Simulation summary

* single ruthenium adatom on ruthenium (0001) with indium on a quarter of the top-layer lattice sites: DFT (PBEsol) (remark: the same calculation in r2SCAN+rVV10 missed its lab check on metal adatoms; the added element's arrangement is assumed) adsorption energy relative to the free atom (negative = bound) -6.195 eV
* single copper adatom on copper (111) with nickel on a quarter of the top-layer lattice sites: r2SCAN+rVV10 (remark: this method missed its lab check on metal adatoms; the added element's arrangement is assumed) adsorption energy relative to the free atom (negative = bound) -3.265 eV
* single Mo adatom on Ta(110) with Au in a quarter of its top layer: r2SCAN+rVV10 (remark: this method missed its lab check on metal adatoms; the added element's arrangement is assumed) adsorption energy relative to the free atom (negative = bound) -4.609 eV
* a single Ru adatom on one layer of pseudomorphic Ta on Mo(110): DFT (PBEsol) (remark: the same calculation in r2SCAN+rVV10 missed its lab check on metal adatoms; the added element's arrangement is assumed) adsorption energy relative to the free atom (negative = bound) -7.450 eV